First-principles data

[HSE] Ge5 S2 Se2 Te1 [Cm, no. 8], (010) surface, 7.8 Å slab: ionization energy = 5.16 eV